Computed values

crystal & symmetry & system & functional & remark & result \\
\hline
Ga5Al3PAs7 & P1 & - & r2SCAN meta-GGA & - & lattice constant a 3.995 Å; lattice constant b 8.916 Å; lattice constant c 10.56 Å \\
Ba$_2$Sr$_2$Zn & I4/mmm & Ca$_{\mathrm{Ba}}$ center, x_Ca = 25% & MS-B86bl & - & density of states within about 0.4 eV of the Fermi level 1.068 states/eV per atom \\
SrPd$_4$Si & Pmma & neutral Vac$_{\mathrm{Sr}}$ center, 24-atom supercell, elemental reference states & PET-MAD-S 1.6 (machine-learned potential) & - & formation energy 3.6 eV \\
Hf2STe3 & Pm & P substituting for Te (site 2 of 3), 1 in 12 & PET-OMat-S (machine-learned potential) & doubtful: it includes the strain energy of another functional's geometry & substitution energy 0.7 eV \\